r2SCAN+rVV10 predicts that HgBiAs(110) [C2/m, no. 12] has a workfunction of 4.18 eV.